TlLu6Sc5O18 [Pc]
functional: HSE06
calculated bandgap energy: 4.58 eV

Fe5NiLi3F18 [P321, No. 150]
functional: r2SCAN+U
average volume per atom: 11.2 A^3/atom